Computed values

ωB97M-V//r2SCAN+rVV10 predicts that the reaction [C2H3O2]* + Mo(CO)6 → [C2H3O2]Mo(CO)5* + CO at a full inhibitor layer of acetic acid (bound by AcOH + OH* → C2H3O2* + H2O; 3.4 per nm²) on amorphous SiO2 with 4.1 OH/nm² (A = 1.45 nm² per cell) (remark: not checked against measurements; from a constrained structure, not a true saddle; one patch of a glass that a learned potential made; the slab has a lower form) has a ΔETS (vs. separated reactants) of 0.68 eV and a transition-state energy relative to the adsorbed state of 1.43 eV.